First-principles data

Calculations on Cu6PtO8 [C2/m] with r²SCAN yield a theoretical density of 6.95 g/cm^3, an energy above the convex hull of competing phases of 44 meV atom⁻¹, a cohesive energy Ec of 4.15 eV atom⁻¹ and a DOS at the Fermi level of 0.31 per eV per atom.
Calculations on CsSc3Ru2Sn [#139] with r²SCAN yield a bulk elastic modulus of 34 GPa.